First-principles data

We ran scalar-relativistic Hartree-Fock on the Ru + Sn system (two neutral atoms in free space) (lowest electronic state found, relative to the separate atoms) (remark: not checked against measurements) and found that its pair potential V(r) at r = 0.8 Å is 613.5 eV, its pair potential V(r) at r = 0.9 Å is 383.5 eV, its pair potential V(r) at r = 1 Å is 249.4 eV, its pair potential V(r) at r = 1.1 Å is 165.2 eV, its pair potential V(r) at r = 1.2 Å is 110.1 eV and its pair potential V(r) at r = 1.3 Å is 73.74 eV.
When the gas-phase reaction WO2F2 → WO2F + F is calculated with ωB97M(2)//PBE0-D3(BJ), the ΔrH(298 K) is 579.2 kJ/mol.
When the reaction AsH3(g) + H* → AsH2* + H2(g) (exchange with a surface group; the two bonds swap partners) at a surface Si atom on hydrogen-covered (111) surface of silicon (1.15 nm² cell) is calculated with HSE06-D3(BJ)//r2SCAN+rVV10 with a ωB97M-V cluster correction (remark: not checked against measurements), the E(TS) − E(adsorbed reactants) is 2.31 eV, the transition-state energy relative to the separated reactants is 2.11 eV, the reverse barrier from the adsorbed products is 2.61 eV and the overall energy barrier including desorption (largest rise from any state to a subsequent one) is 2.31 eV.
We ran r2SCAN+rVV10 on the (010) surface of non-polar orthorhombic (Pbcn) Hf0.5Zr0.5O2 (bare, lowest termination found) (remark: not checked against measurements) and found that its surface energy is 1.63 J/m².